DFT (r2SCAN) gives an O vacancy near the interface of SiO2 on the polar faces of GaN (2.5 Å into the amorphous SiO2 from interface 1, the Ga face, (0001), of GaN against SiO2) (remark: one site in one model; the defect moves or rebonds away from this site; the same calculation in HSE06 missed its lab check) a transition level above valence band of GaN (+2/0) of 1.08 eV.
HISS predicts that a SH-treated Si dangling bond (N3 back-bonded) near the Si3N4/GaN interface on the polar faces (1.0 Å into the amorphous Si3N4 from interface 2, the N face, (000-1), of GaN against Si3N4) (remark: one site in one model; one charge is only metastable; the glass itself may hold the carrier; a lower structure may be missing; the passivant also bonds to other atoms; the passivant doesn't stay bonded at the defect; the defect moves or rebonds away from this site; a nearby site is lower; a lower state of another sort isn't counted; the same calculation in HSE06 missed its lab check) has a transition level above valence band of GaN (+2/+1) of 4.39 eV.
hybrid DFT (HSE06) predicts that an N vacancy near the interface of Al2SiO5 on GaN(0001) (1.5 Å into the GaN from interface 1, the Ga face, (0001), of GaN against Al2SiO5, at a site bonded to 4 Ga) (remark: one site in one model; one charge is only metastable; the defect moves or rebonds away from this site; this method missed its lab check) has a transition level above valence band of GaN (+1/0) of 3.44 eV, a transition level below conduction band of GaN (+1/0) of -0.23 eV, a transition level above valence band of amorphous Al2SiO5 (+1/0) of 4.22 eV and a transition level below conduction band of amorphous Al2SiO5 (+1/0) of 1.49 eV.
hybrid DFT (HSE06) predicts that Si on Ga's site with added H near the interface of pseudomorphic Al0.25Ga0.75N on GaN(0001) (4.2 Å into the Al0.25Ga0.75N from interface 1, the Ga face, (0001), of GaN against Al0.25Ga0.75N) (remark: one site in one model; a metastable level; the passivant doesn't stay bonded at the defect; this method missed its lab check) has a transition level above valence band of GaN (+1/0) of 1.37 eV.
HISS gives Mg_Ga near the Al2O3/GaN(0001) interface (0.6 Å into the GaN from interface 1, the Ga face, (0001), of GaN against Al2O3) (remark: one site in one model; the same calculation in HSE06 missed its lab check) a transition level above valence band of GaN (0/-1) of 0.36 eV.
hybrid DFT (HSE06) gives near-interface Ga vacancy in a pseudomorphic Al0.5Ga0.5N/GaN(0001) heterostructure (3.6 Å into the GaN from interface 1, the Ga face, (0001), of GaN against Al0.5Ga0.5N, at a site bonded to 4 N) (remark: one site in one model; this method missed its lab check) a transition level above valence band of GaN (0/-1) of 1.38 eV, a transition level below conduction band of GaN (0/-1) of 1.83 eV, a transition level above valence band of Al0.5Ga0.5N (0/-1) of 1.81 eV, a transition level below conduction band of Al0.5Ga0.5N (0/-1) of 2.34 eV, a transition level above valence band of GaN (-1/-2) of 1.81 eV and a transition level below conduction band of GaN (-1/-2) of 1.40 eV.